Calculated properties

Q: What does r2SCAN give for La4Pd12Ag (No. 229)?
A: The reflectance (450 nm) is 52 %, the reflectance (550 nm) is 47 %, the reflectance (633 nm) is 48 % and the reflectance (650 nm) is 48 %.

Task: estimate the r2SCAN result for Ag5Zn (Cm).
Answer: reflectance (450 nm) 87 %, reflectance (550 nm) 90 %, reflectance (633 nm) 90 % and reflectance (650 nm) 89 %

Task: estimate the r2SCAN result for BaMgZnSn2 (I-4m2).
Answer: reflectance (450 nm) 52 %, reflectance (550 nm) 56 %, reflectance (633 nm) 52 % and reflectance (650 nm) 51 %

Q: What does r2SCAN give for Mg2Hf2Zr (No. 139)?
A: The reflectance (450 nm) is 60 %, the reflectance (550 nm) is 59 %, the reflectance (633 nm) is 64 % and the reflectance (650 nm) is 65 %.

Q: What does r2SCAN give for Y2MnInC (No. 123)?
A: The reflectance (450 nm) is 48 %, the reflectance (550 nm) is 50 %, the reflectance (633 nm) is 47 % and the reflectance (650 nm) is 48 %.

Task: estimate the r2SCAN result for TaMo10 (No. 12).
Answer: reflectance (450 nm) 59 %, reflectance (550 nm) 58 %, reflectance (633 nm) 61 % and reflectance (650 nm) 61 %

Q: What does r2SCAN give for BiSc6Se3S2 (No. 12)?
A: The reflectance (450 nm) is 30 %, the reflectance (550 nm) is 29 %, the reflectance (633 nm) is 38 % and the reflectance (650 nm) is 40 %.

Q: What does r2SCAN give for ordered Hf1.5Zr0.5Al (No. 42)?
A: The reflectance (450 nm) is 51 %, the reflectance (550 nm) is 51 %, the reflectance (633 nm) is 46 % and the reflectance (650 nm) is 46 %.

Task: estimate the r2SCAN result for GdFeSi (No. 129).
Answer: reflectance (450 nm) 42 %, reflectance (550 nm) 46 %, reflectance (633 nm) 48 % and reflectance (650 nm) 48 %

Q: What does r2SCAN give for Ti2NiZn (No. 99)?
A: The reflectance (450 nm) is 50 %, the reflectance (550 nm) is 60 %, the reflectance (633 nm) is 55 % and the reflectance (650 nm) is 56 %.

Task: estimate the r2SCAN result for Fe3Ge (No. 223).
Answer: reflectance (450 nm) 62 %, reflectance (550 nm) 61 %, reflectance (633 nm) 63 % and reflectance (650 nm) 63 %

Q: What does r²SCAN+rVV10 give for Zr5P2S4 (R-3m)?
A: The reflectance (450 nm) is 40 %, the reflectance (550 nm) is 56 %, the reflectance (633 nm) is 63 % and the reflectance (650 nm) is 62 %.

Q: What does r2SCAN give for SrMg4In8 (No. 139)?
A: The reflectance (450 nm) is 79 %, the reflectance (550 nm) is 76 %, the reflectance (633 nm) is 75 % and the reflectance (650 nm) is 75 %.

Q: What does r2SCAN give for Sc6Mg5Al (No. 65)?
A: The reflectance (450 nm) is 58 %, the reflectance (550 nm) is 57 %, the reflectance (633 nm) is 58 % and the reflectance (650 nm) is 58 %.

Q: What does r²SCAN+U give for LuNi2O4 (No. 227)?
A: The reflectance (450 nm) is 5 %, the reflectance (550 nm) is 28 %, the reflectance (633 nm) is 30 % and the reflectance (650 nm) is 29 %.

Task: estimate the r2SCAN result for Hf2CN (No. 166).
Answer: reflectance (450 nm) 17 %, reflectance (550 nm) 29 %, reflectance (633 nm) 54 % and reflectance (650 nm) 58 %

Task: estimate the r2SCAN result for ZrW14Mo (No. 65).
Answer: reflectance (450 nm) 54 %, reflectance (550 nm) 56 %, reflectance (633 nm) 58 % and reflectance (650 nm) 59 %

Q: What does r2SCAN give for LaNi4Si4 (No. 87)?
A: The reflectance (450 nm) is 51 %, the reflectance (550 nm) is 52 %, the reflectance (633 nm) is 55 % and the reflectance (650 nm) is 55 %.

Task: estimate the r2SCAN result for Co2RhAl3 (No. 123).
Answer: reflectance (450 nm) 42 %, reflectance (550 nm) 48 %, reflectance (633 nm) 49 % and reflectance (650 nm) 49 %

Q: What does r2SCAN give for CuZn2 (Cmcm)?
A: The reflectance (450 nm) is 59 %, the reflectance (550 nm) is 34 %, the reflectance (633 nm) is 80 % and the reflectance (650 nm) is 82 %.

Q: What does r2SCAN give for MnRuGe (No. 189)?
A: The reflectance (450 nm) is 56 %, the reflectance (550 nm) is 51 %, the reflectance (633 nm) is 50 % and the reflectance (650 nm) is 51 %.

Task: estimate the r2SCAN result for Sc6Pt2Ga (No. 71).
Answer: reflectance (450 nm) 46 %, reflectance (550 nm) 52 %, reflectance (633 nm) 55 % and reflectance (650 nm) 56 %

Task: estimate the r2SCAN result for HfVMo (No. 74).
Answer: reflectance (450 nm) 63 %, reflectance (550 nm) 65 %, reflectance (633 nm) 62 % and reflectance (650 nm) 62 %

Task: estimate the r2SCAN result for Pd3SbTe (Pmc21).
Answer: reflectance (450 nm) 52 %, reflectance (550 nm) 60 %, reflectance (633 nm) 58 % and reflectance (650 nm) 57 %

Task: estimate the r2SCAN result for Ni3RuGe2 (No. 26).
Answer: reflectance (450 nm) 50 %, reflectance (550 nm) 52 %, reflectance (633 nm) 54 % and reflectance (650 nm) 54 %

Task: estimate the r2SCAN result for ScMgIn (No. 194).
Answer: reflectance (450 nm) 44 %, reflectance (550 nm) 41 %, reflectance (633 nm) 48 % and reflectance (650 nm) 51 %

Q: What does r2SCAN give for NaHoPd6O8 (No. 200)?
A: The reflectance (450 nm) is 34 %, the reflectance (550 nm) is 30 %, the reflectance (633 nm) is 46 % and the reflectance (650 nm) is 46 %.

Q: What does r2SCAN give for BaMg2Zn2Ge2 (No. 166)?
A: The reflectance (450 nm) is 57 %, the reflectance (550 nm) is 51 %, the reflectance (633 nm) is 53 % and the reflectance (650 nm) is 53 %.

Task: estimate the r2SCAN result for O-phase Ti2NbAl.
Answer: reflectance (450 nm) 54 %, reflectance (550 nm) 55 %, reflectance (633 nm) 55 % and reflectance (650 nm) 55 %

Q: What does r2SCAN give for URh6In (No. 123)?
A: The reflectance (450 nm) is 63 %, the reflectance (550 nm) is 63 %, the reflectance (633 nm) is 62 % and the reflectance (650 nm) is 62 %.

Task: estimate the r2SCAN result for Sr2Cu4AlSi (No. 164).
Answer: reflectance (450 nm) 43 %, reflectance (550 nm) 60 %, reflectance (633 nm) 63 % and reflectance (650 nm) 63 %

Task: estimate the r2SCAN result for La2GaSi3 (No. 25).
Answer: reflectance (450 nm) 40 %, reflectance (550 nm) 50 %, reflectance (633 nm) 60 % and reflectance (650 nm) 61 %